Calculated properties

Formula, Space group, System, Theory, "Lowest static phonon frequency in the supercell at 300 K (SCPH, machine-learned potential) [1/cm]", SCPH static frequency of the lowest cell-doubling phonon at 300 K with an MLIP [1/cm], "Static frequency of the lowest Γ-point optical phonon, if polar, at 300 K from SCPH with a machine-learned potential [1/cm]", "Anharmonicity metric σ_A (MLFF-based SCPH, T = 300 K)", "Vibrational free energy F_vib at T = 300 K (SCPH, ML potential) [meV atom⁻¹]", Lowest temperature of dynamical stability from SCPH with an MLIP [K]
α-Hg3S2Cl2, I213, temperature: 300, "PET-MAD, anharmonic (SCPH), on a structure that the potential relaxed and DFT didn't", 14, 14, 26, 0.29, -54.0, 0.0